Simulation summary

r²SCAN+rVV10 gives Ag16Cd7GdInSe16Sn7Te16 (space group Cmm2) (remark: the magnetic order is undecided) a maximum local magnetic moment of 6.98 μ_B, a magnetization of 0.04 T and an energy of the lowest non-ferromagnetic order relative to the ferromagnetic state of 0.0 meV per magnetic atom. r²SCAN+U predicts that Fe15InO48Si15Y (space group P1) (remark: the magnetic order is undecided) has a maximum local magnetic moment of 3.49 μ_B, a magnetization of 0.05 T and an energy of the lowest non-ferromagnetic order relative to the ferromagnetic state of -3 meV per magnetic atom. r2SCAN predicts that Co5Ir2Pd8 (space group I4/m) has a maximum local magnetic moment of 2.27 μ_B, a magnetization of 0.84 T, a Fermi-level spin polarization magnitude of 38 % and an energy of the lowest non-ferromagnetic order relative to the ferromagnetic state of 34 meV per magnetic atom. HSE06 predicts that Mg9Ni6Ga4O21 (space group Cm) has a maximum local magnetic moment of 1.69 μ_B, a magnetization of 0.00 T and an energy of the lowest non-ferromagnetic order relative to the ferromagnetic state of -37 meV per magnetic atom. r2SCAN gives Al17Ca47Sc2 (space group P1) a maximum local magnetic moment of 0.24 μ_B, a magnetization of 0.00 T, a Fermi-level spin polarization magnitude of 0.00 % and an energy of the lowest non-ferromagnetic order relative to the ferromagnetic state of -6 meV per magnetic atom. r2SCAN predicts that Sr8HfIr4Ta3O24 (space group P-1) (remark: the magnetic order is undecided) has a maximum local magnetic moment of 0.16 μ_B, a magnetization of 0.02 T, a Fermi-level spin polarization magnitude of 82 % and an energy of the lowest non-ferromagnetic order relative to the ferromagnetic state of 8 meV per magnetic atom. r²SCAN+U predicts that NiO7P2Ra (space group P2_1/c) (remark: the magnetic order is undecided) has a maximum local magnetic moment of 1.72 μ_B, a magnetization of 0.00 T and an energy of the lowest non-ferromagnetic order relative to the ferromagnetic state of -1 meV per magnetic atom. r2SCAN predicts that NiPt2 (space group R-3m) has a maximum local magnetic moment of 1.19 μ_B, a magnetization of 0.00 T, a Fermi-level spin polarization magnitude of 0.00 % and an energy of the lowest non-ferromagnetic order relative to the ferromagnetic state of -41 meV per magnetic atom. PBEsol predicts that CaFe2Ni3 (space group P6/mmm) has a maximum local magnetic moment of 2.65 μ_B, a magnetization of 0.99 T, a Fermi-level spin polarization magnitude of 53 % and an energy of the lowest non-ferromagnetic order relative to the ferromagnetic state of 42 meV per magnetic atom. r2SCAN gives FeNiTi2 (space group Fm-3m) a maximum local magnetic moment of 1.59 μ_B, a magnetization of 0.23 T, a Fermi-level spin polarization magnitude of 22 % and an energy of the lowest non-ferromagnetic order relative to the ferromagnetic state of 15.1 meV per magnetic atom. r²SCAN+U+rVV10 predicts that Cu13O7 (space group C2/m) (remark: the magnetic order is undecided) has a maximum local magnetic moment of 0.48 μ_B, a magnetization of 0.04 T and an energy of the lowest non-ferromagnetic order relative to the ferromagnetic state of 0.0 meV per magnetic atom. r2SCAN predicts that Cm3NbO7 (space group C222_1) has a maximum local magnetic moment of 6.43 μ_B, a magnetization of 0.00 T and an energy of the lowest non-ferromagnetic order relative to the ferromagnetic state of -21 meV per magnetic atom. r2SCAN gives As3KO2Ti4 (space group P4/mmm) (remark: the magnetic order is undecided) a maximum local magnetic moment of 0.27 μ_B, a magnetization of 0.00 T, a Fermi-level spin polarization magnitude of 0.00 % and an energy of the lowest non-ferromagnetic order relative to the ferromagnetic state of -4 meV per magnetic atom. r2SCAN gives Mo14NiS31Ti2 (space group P1) (remark: the magnetic order is undecided) a maximum local magnetic moment of 0.46 μ_B, a magnetization of 0.00 T, a Fermi-level spin polarization magnitude of 45 % and an energy of the lowest non-ferromagnetic order relative to the ferromagnetic state of 0.0 meV per magnetic atom. r2SCAN gives Cr2GeC MAX phase (space group P63/mmc) a maximum local magnetic moment of 1.94 μ_B, a magnetization of 0.00 T, a Fermi-level spin polarization magnitude of 0.00 % and an energy of the lowest non-ferromagnetic order relative to the ferromagnetic state of -52 meV per magnetic atom. r2SCAN gives GeLa2NiO6 (space group R-3) a maximum local magnetic moment of 1.64 μ_B, a magnetization of 0.00 T and an energy of the lowest non-ferromagnetic order relative to the ferromagnetic state of -15 meV per magnetic atom.